| Compound | Symmetry | Case | Theory | Result |
|---|---|---|---|---|
| Ba2Ag2Te3 | C2/m | - | r2SCAN+rVV10 | mean Bader basin volume (Ag) 23.2 Å³; mean Bader basin volume (Ba) 28.5 Å³; mean Bader basin volume (Te) 42.6 Å³ |
| Y3Ag4In2 | C2/m | - | r2SCAN | field gradient Vzz (In) 17.1 ×10²¹ V/m²; field gradient's asymmetry (In) 0.14; quadrupole coupling size (In) 319 MHz; highest NQR line (In) 53.1 MHz |
| PbMgZnF6 | P-31c | - | r2SCAN | mean electron effective mass 0.64 m_e |
| L12 Ni3Pd | Pm-3m | - | r2SCAN + SOC | orbital moments (spins along a, Ni) 0.060 μB; orbital moments (spins along a, Pd) 0.024 μB |
| C₁₂H₂₂ClNO₄ | P2₁ | - | r2SCAN+rVV10 | field gradient Vzz (N) 2.50 ×10²¹ V/m²; field gradient's asymmetry (N) 0.89; quadrupole coupling size (N) 1.24 MHz; highest NQR line (N) 1.20 MHz; field gradient Vzz (Cl) -2.59 ×10²¹ V/m²; field gradient's asymmetry (Cl) 0.51 |
| K₂Zn₂Si₈O₁₉ | C2 | - | HSE06 | calculated least direct gap 6.36 eV; calculated band gap with spin-orbit coupling 6.21 eV |
| YRh₂In | P4/mmm | - | r2SCAN | width of hyperbolic range 0.00 eV; mean interband ε2 from 800 to 2500 nm 35 |
| Zr4IrN2 | Cmcm | 193Ir Mössbauer spectrum | r2SCAN | isomer shift against Ir metal (Ir) 2.37 mm/s |